Computed values

LAK on r2SCAN geometries predicts that an In atom (bonded to 5 O at 2.06 to 2.24 Å) in reduced-density amorphous InGaZnO4 (ρ = 4.75 g cm⁻³) (defect-free, quenched sample 4) (remark: such values missed their lab check, which had only other elements; a learned potential made the glass) has a C_Q(¹¹⁵In) of -136 MHz.